Simulation summary

transition-state theory on HSE06-D3(BJ)//r²SCAN+rVV10 predicts that the reaction MoOF4 → MoOF3* + F* on amorphous Si3N4 with 4.3 NH2 and 4.3 NH per nm² (1.16 nm² cell, gas at 10 Pa) (remark: r2SCAN+rVV10 missed its lab check on sticking probabilities; an electron probably moves on adsorption; its edge-sharing tetrahedra may be unusually reactive; one patch of a glass that a learned potential made; other bonds change too; the product can fall back, so it assumes a further step that takes 1 s; the slab has a lower form; with estimated vibrations) has a log10 of the net turnover frequency in s⁻¹ at 150 °C, neglecting competing reactions of -1.5, a log10 of the net turnover frequency in s⁻¹ at 250 °C, neglecting competing reactions of 1.2, a log10 of the net turnover frequency in s⁻¹ at 350 °C, neglecting competing reactions of 2.2 and a log10 of the net turnover frequency in s⁻¹ at 450 °C, neglecting competing reactions of 1.3.
transition-state theory on HSE06-D3(BJ)//r²SCAN+rVV10 predicts that the reaction Ru(C6H6)(chd) → Ru(C6H6)* + chd (Ru(C6H6)(chd) = (benzene)(1,3-cyclohexadiene)ruthenium) at a full inhibitor layer of bis(dimethylamino)dimethylsilane (bound by SiMe2(NMe2)2 + H* → SiC4H12N* + C2H7N; 2.1 per nm²), less one molecule per cell, on non-crystalline SiO2 with 4.1 surface OH groups per square nanometer (cell footprint 1.45 nm², gas pressure set to 10 Pa) (remark: not checked against measurements; from a constrained structure, not a true saddle; one patch of a glass that a learned potential made; other bonds change too; the constraint may raise the top; the reference layer relaxed to a lower form; the slab has a lower form; the true top may be higher; with estimated vibrations) has a log10 of the net turnover frequency in s⁻¹ at 150 °C, neglecting competing reactions of -34.5, a log10 of the net turnover frequency in s⁻¹ at 250 °C, neglecting competing reactions of -28.2 and a log10 of the net turnover frequency in s⁻¹ at 350 °C, neglecting competing reactions of -23.8.